Calculated properties

crystal  case  functional  remark  shortest intracluster Ni–Ni distance [angstrom]  shortest adsorbate–Te(surface) distance [angstrom]  Bader net charge on the supported cluster (positive = electron-deficient) [e]  cluster net spin magnetic moment from Hirshfeld analysis [Bohr magnetons]  cluster adhesion energy referenced to the unrelaxed gas-phase cluster in its supported shape (positive means bound) [eV]
2-atom nickel nucleus on the surface of monolayer MoTe2  lowest in energy among the heaped or upright isomers  r²SCAN+rVV10  an atom lies within the surface  2.21  2.35  -0.58  0.0  5.10